{"compound": "monoclinic Ta2O5", "space_group": "Cm, monoclinic", "method": "DFT (PBE)", "minimum first-shell distance around Ta [angstrom]": 1.870, "maximum first-shell bond length around tantalum [angstrom]": 2.287}
{"compound": "hexagonal WN", "space_group": "P-6m2, hexagonal", "system": "[1-100] axis strained uniaxially by +3.6%", "method": "DFT (PBE)", "a-axis lattice constant [angstrom]": 2.942, "c-axis length [angstrom]": 2.879, "crystallographic density D_x [g/cm3]": 15.54, "⟨d_NN⟩ [angstrom]": 2.202, "minimum first-shell distance around N [angstrom]": 2.202, "maximum first-shell bond length around nitrogen [angstrom]": 2.236, "observed": "WN (hexagonal, WC type (Bh), P-6m2): a = 2.893, c = 2.826 Å (possibly oxygen-containing); unstrained WN (hexagonal, P-6m2): density = 15940 kg/m³, or 15.94 g/cm³"}